Simulation summary

Crystal  Symmetry  Case  Functional  Remark  Formation energy [eV]
ordered AlAs0.5Sb0.5  P1  neutral aluminum-site vacancy (site 1 of 6), vs. pure elements, 24 atoms/cell  SCAN  doubtful: it includes the strain energy of another functional's geometry  3.3
ordered Mg0.5CdZn0.5SO  Amm2  neutral cadmium-site vacancy, vs. pure elements, 32 atoms/cell  r2SCAN  -  5.2
ordered Cd0.5Hg0.5Te  P3m1  neutral mercury-on-cadmium antisite defect, vs. pure elements, 36 atoms/cell  r2SCAN  -  0.8
TiSi2O6  C222  neutral silicon-site vacancy, vs. pure elements, 36 atoms/cell  SevenNet-l3i5+D3(BJ) (machine-learned potential)  -  13.1
Ru4PdNi3Si4  Pm  neutral palladium-on-silicon antisite defect (next to 2 Ni, 2 Pd and 5 Ru), vs. pure elements, 24 atoms/cell  PBEsol  -  2.9
ordered Si0.5Ge0.25Sn0.25  P3m1  neutral tin-on-germanium antisite defect, vs. pure elements, 36 atoms/cell  PBEsol  -  0.1
CaCuO2  P4/mmm  neutral copper-site vacancy, vs. pure elements, 32 atoms/cell  optB88-vdW  doubtful: it includes the strain energy of another functional's geometry  1.1
Li3Mg3Hg2  P-6m2  neutral lithium-site vacancy, vs. pure elements, 24 atoms/cell  MACE-MPA-0 (machine-learned potential)  -  0.8
Cs2Te3  Cc  neutral tellurium-site vacancy (5-fold site), 30-atom cell, Cs-rich growth conditions  PET-OMat-S (machine-learned potential)  -  0.0
Ti4C3N  R-3m  neutral titanium-site vacancy (next to 6 C), vs. pure elements, 32 atoms/cell  PBE  -  8.4
PbCdSeTe  R3m  neutral selenium-on-tellurium antisite defect, 28-atom supercell, +3% in-plane biaxial strain, (0001)-oriented in the ordered crystal's frame, pure-element reservoirs  PET-OMat-S (machine-learned potential)  -  -0.3
HfSn3O8  C222  neutral tin-site vacancy (site 2 of 2), vs. pure elements, 36 atoms/cell  r²SCAN+rVV10  doubtful: it includes the strain energy of another functional's geometry  12.8
WCr2P3  P-6m2  neutral tungsten-on-chromium antisite defect, vs. pure elements, 24 atoms/cell  PET-OMat-S (machine-learned potential)  -  0.5
TiPtSi  Pnma  neutral silicon-site vacancy, vs. pure elements, 24 atoms/cell  PBE  doubtful: it includes the strain energy of another functional's geometry  2.6
HfZr3CN3  R3m  neutral nitrogen-site vacancy (site 1 of 3), vs. pure elements, 32 atoms/cell  PBE  doubtful: it includes the strain energy of another functional's geometry  3.0
NaTl-type LiGa  -  neutral gallium-site vacancy, 32-atom cell, Li-rich growth conditions  rev-vdW-DF2  doubtful: it includes the strain energy of another functional's geometry  -0.3
TiNbSi4  Amm2  neutral titanium-site vacancy, vs. pure elements, 30 atoms/cell  PET-OMat-S (machine-learned potential)  -  2.7
WGeSi  Cmmm  neutral Si-on-W antisite (next to 4 Ge and 6 Si), 36-atom cell, from the pure elements  PBEsol  -  4.1
SrS2  I4/mcm  neutral sulfur-site vacancy, 24-atom cell, S-rich growth conditions  revTPSS  doubtful: it includes the strain energy of another functional's geometry  1.2
ordered NaMnAs0.5Sb0.5  P4mm  neutral manganese-site vacancy, vs. pure elements, 24 atoms/cell  SevenNet-0 (machine-learned potential)  -  0.1
ordered Mg0.5Cd0.25Zn0.25O  P3m1  neutral magnesium-site vacancy (site 2 of 2), vs. pure elements, 32 atoms/cell  PBEsol  -  8.5
VSeO4  P21/c  neutral oxygen-site vacancy (next to 1 Se and 2 V), vs. pure elements, 48 atoms/cell  r2SCAN  -  3.7
MgSiO3 perovskite  -  neutral magnesium-site vacancy, vs. pure elements, 40 atoms/cell  LDA  -  8.8
BiSb3Te6  Cm  neutral tellurium-site vacancy (site 5 of 6), vs. pure elements, 30 atoms/cell  r²SCAN+rVV10  doubtful: it includes the strain energy of another functional's geometry  1.5